Simulation summary

- TiVO4 [No. 65], (100) surface, 9.8 Å thick layer: PBE surface energy σ 0.57 J/m^2
- KBa [No. 221]: LDA (VWN) electronic density of states near the Fermi level (within about 0.4 eV) 1.454 states/eV per atom
- SrAuSi3 [No. 107], neutral Si antisite on the Au site, supercell of 25 atoms: RPBE electronic density of states near the Fermi level (within about 0.4 eV) 0.251 states/eV per atom
- CaPbMo2O8 [I-4]: r²SCAN heat of formation -2.36 eV/atom
- PtPdSi2 [Pmn21], (100) surface, 7.1 Å film: PBE mean nearest-neighbour (NN) spacing 2.395 Å, slab thickness between the outermost nuclei 5.264 Å, shortest interatomic contact 2.358 Å
- TiVO3 [No. 161]: rSCAN (remark: not the ground state) largest local spin magnetic moment μ_spin 2.283 Bohr magnetons
- Al2PbGeI2 [No. 156]: PBE+D3 elastic stiffness constant C33 35.66 GPa, elastic stiffness constant C44 8.05 GPa
- ordered Cd0.75Mg0.25Se [No. 166], neutral Cd vacancy (site 1 of 2), supercell of 32 atoms: r²SCAN avg. 1NN radial relaxation around the defect (+ outward, − inward) 0.045 Å, largest host-atom relaxation distance 0.103 Å
- LiBiSeTe [No. 31]: PBEsol a-axis lattice constant 4.462 Å, b 11.51 Å, unit-cell parameter c 4.174 Å, volumetric mass density 6.545 g/cm³, mean nearest-neighbour (NN) spacing 2.710 Å, shortest interatomic contact 2.504 Å
- Hf2Ti2VN5 [No. 44]: SevenNet-l3i5 (machine-learned potential) Debye characteristic temperature from elastic data 528.4 K
- HfPt2S6 [P-31m]: PBEsol effective mass of electrons 1.01 m₀
- GaAl2P3 [P3m1], neutral Al vacancy (site 1 of 2), 24-atom cell: PBEsol avg. 1NN radial relaxation around the defect (+ outward, − inward) -0.059 Å, largest host-atom relaxation distance 0.137 Å